First-principles data

cryolite-type Na3MnF6 / r2SCAN+U / hole eff. mass (8° from ab-plane normal) 36 mₑ / b-axis hole effective mass 47 mₑ
K2Zn2Mo3O12 (P21/c) / r2SCAN / hole effective mass m_h* at 9° from the (100) normal 27 mₑ / hole effective mass at 9° from the c axis 49 mₑ
LiBeP (P4/nmm) / r2SCAN / m_h* (ab plane) 0.30 mₑ / c-axis hole effective mass 0.98 mₑ
C2H3N3OS (P-1) / r2SCAN+rVV10 / hole effective mass at 19° from [110] 11 mₑ / hole effective mass at 3° from [1−10] 16 mₑ
C11H12O5S (P-1) / r2SCAN+rVV10 / effective mass of holes at 14° to the a-axis 17 mₑ
KEuMnO3 (Cmcm) / r2SCAN+U / c-axis hole effective mass 3.6 mₑ / b-axis hole effective mass 13 mₑ / m_h* (∥ a) 15 mₑ
Li2BeH4 (I-42m) / r2SCAN / m_h* (ab plane) 1.4 mₑ / c-axis hole effective mass 0.86 mₑ
Ba4PaIr3O12 (R-3m) / r2SCAN / m_h* (ab plane) 1.9 mₑ / c-axis hole effective mass 2.4 mₑ
LiCa2Br5 (Cmcm) / r2SCAN+rVV10 / c-axis hole effective mass 0.50 mₑ / m_h* (∥ a) 13 mₑ / b-axis hole effective mass 13 mₑ
NZP-type CaZr4(PO4)6 / r2SCAN / m_h* (ab plane) 4.2 mₑ / c-axis hole effective mass 48 mₑ
Tb3O2(SeO3)2Cl (Pnma) / r2SCAN / m_h* (∥ a) 0.88 mₑ / b-axis hole effective mass 33 mₑ
ZrTaVO6 (P4_2nm) / r2SCAN+U / m_h* (ab plane) 13 mₑ / c-axis hole effective mass 30 mₑ
Li3(N2H4)(BH4)3 (P21) / r2SCAN / b-axis hole effective mass 4.1 mₑ / hole eff. mass (21° from ab-plane normal) 7.1 mₑ / effective mass of holes at 21° to the a-axis 7.9 mₑ
Ca5Cr3O12Cl (P6_3) / r2SCAN+U / m_h* (ab plane) 45 mₑ / c-axis hole effective mass 5.2 mₑ
AgScCr2O8·2H2O (P-1) / r2SCAN / hole effective mass at 11° from [01−1] 7.5 mₑ / hole mass 19° off the (010) normal 15 mₑ / hole effective mass at 18° from [1−1−1] 20 mₑ
LaGdCu2O2S2 (P4mm) / r2SCAN / m_h* (ab plane) 0.88 mₑ / c-axis hole effective mass 4.2 mₑ
C15H17Cl2NO (Cc) / r2SCAN+rVV10 / c-axis hole effective mass 8.3 mₑ
NaLa2GaS5 (Cmc2_1) / r2SCAN / b-axis hole effective mass 0.37 mₑ / c-axis hole effective mass 1.7 mₑ / m_h* (∥ a) 2.1 mₑ
MnAlW2O8 (Pc) / r2SCAN+U / hole effective mass at 30° from [101] 21 mₑ / b-axis hole effective mass 25 mₑ
TlCdGaF6 (Imma) / r2SCAN / m_h* (∥ a) 2.3 mₑ / b-axis hole effective mass 7.9 mₑ / c-axis hole effective mass 31 mₑ
TlMgMnCl6 (P-3) / r2SCAN+U+rVV10 / m_h* (ab plane) 4.8 mₑ / c-axis hole effective mass 3.9 mₑ
Rb3Al2Bi3 (Cmcm) / r2SCAN+rVV10 / c-axis hole effective mass 0.24 mₑ / b-axis hole effective mass 0.80 mₑ / m_h* (∥ a) 2.9 mₑ
CaLaAsS (R3m) / r2SCAN+rVV10 / m_h* (ab plane) 0.80 mₑ / c-axis hole effective mass 1.0 mₑ
TlHgVO5 (C2/c) / r2SCAN / hole effective mass at 7° from the c axis 1.2 mₑ / b-axis hole effective mass 1.4 mₑ / hole effective mass m_h* at 7° from the (100) normal 4.1 mₑ